First-principles data

Crystal & Space group & Case & Theory & Remark & Fermi surface area (both spin channels included) [Å⁻²] & ⟨vF⟩ [×10⁵ m/s] & DOS at EF [states/(eV atom)] \\
\hline
D022 Al3Hf & - & D0₂₂ phase & r2SCAN+SOC & not checked against measurements & 19.9 & 7.78 & 0.288 \\
CaPd2P2 & I4/mmm & - & DFT (r2SCAN) & not checked against measurements & 23.1 & 7.00 & 0.347 \\
Ti2Rh & I4/mmm & - & LAK & not checked against measurements & 19.9 & 4.98 & 0.378 \\
Ca2Pd3Ge & R-3m & - & RPBE & not checked against measurements & 14.7 & 6.85 & 0.291 \\
Ag2ScAl & Fm-3m & - & DFT-PBEsol & not checked against measurements & 22.5 & 6.53 & 0.404 \\
NiCuSb2 & P-3m1 & - & RPBE & not checked against measurements & 25.7 & 8.46 & 0.389 \\
NiAs-type PtBi & P63/mmc & - & LAK & not checked against measurements & 30.6 & 10.7 & 0.431 \\
MnP-type NiSi & Pnma & - & RPBE & not checked against measurements & 24.3 & 7.00 & 0.281 \\
auricupride (Cu3Au) & - & - & DFT (r2SCAN) & not checked against measurements & 33.2 & 10.8 & 0.268 \\
Pd5ZnP & P4/mmm & - & r2SCAN+SOC & not checked against measurements & 19.9 & 6.65 & 0.292 \\
YCu2Si2 & I4/mmm & - & hybrid DFT (HSE06) & not checked against measurements & 18.6 & 9.51 & 0.203 \\
B19 WIr & Pmma & - & DFT-PBEsol & not checked against measurements & 41.2 & 6.76 & 0.610 \\
YRh5 & P6/mmm & - & TASK & not checked against measurements; the lattice has imaginary phonons at 295 K in one or more functionals & 41.6 & 4.65 & 1.10 \\
FeB-type HfSi & Pnma & - & TASK & not checked against measurements & 9.41 & 6.14 & 0.167 \\
L12 Al3Lu & Pm-3m & - & LAK & not checked against measurements & 23.0 & 10.8 & 0.263 \\
Li2PdIn & F-43m & - & DFT-PBEsol & not checked against measurements & 34.3 & 9.49 & 0.368 \\
A15 Mo3Al & Pm-3n & - & DFT-PBEsol & not checked against measurements & 20.9 & 5.14 & 0.404 \\
L12 ScIr3 & - & - & TASK & not checked against measurements & 47.6 & 5.61 & 1.08 \\
V2AlC MAX phase & P63/mmc & - & DFT-PBEsol & not checked against measurements & 25.4 & 3.90 & 0.593 \\
tetragonal MoSi2 & - & - & r2SCAN (VASP) & not checked against measurements & 5.16 & 6.41 & 0.0683 \\
LiRuIn2 & Fm-3m & - & DFT-PBEsol & not checked against measurements & 31.2 & 7.24 & 0.490 \\
YMgCu4 & F-43m & - & DFT (r2SCAN) & not checked against measurements & 23.2 & 5.87 & 0.395 \\
Mo3B2 & P4/mbm & - & DFT-PBEsol & not checked against measurements & 34.7 & 5.78 & 0.472 \\
MgAlSi & Pnma & - & hybrid DFT (HSE06) & not checked against measurements & 20.6 & 10.7 & 0.228 \\
CsCl-type RuSi & - & - & DFT (r2SCAN) & not checked against measurements & 17.4 & 12.0 & 0.115 \\
C15 Al2Lu & - & - & RPBE & not checked against measurements & 21.9 & 5.16 & 0.627 \\
face-centered cubic Li & - & - & r2SCAN+SOC & not checked against measurements & 31.7 & 9.34 & 0.471 \\
PtAg3 & Pm-3m & - & r2SCAN+SOC & not checked against measurements & 27.4 & 10.2 & 0.315 \\
Hf2Pd2In & P4/mbm & - & LAK & not checked against measurements; the lattice has imaginary phonons at 295 K in one or more functionals & 18.7 & 5.47 & 0.467 \\
Cu2TiAl & Fm-3m & - & hybrid DFT (HSE06) & not checked against measurements & 26.5 & 6.78 & 0.325 \\
beta1-Cu3Al & Fm-3m & - & hybrid DFT (HSE06) & not checked against measurements; the lattice has imaginary phonons at 295 K in one or more functionals & 43.0 & 15.1 & 0.215 \\
ordered Mg0.5Cd0.5Ag & Fm-3m & - & hybrid DFT (HSE06) & not checked against measurements & 32.8 & 16.0 & 0.237 \\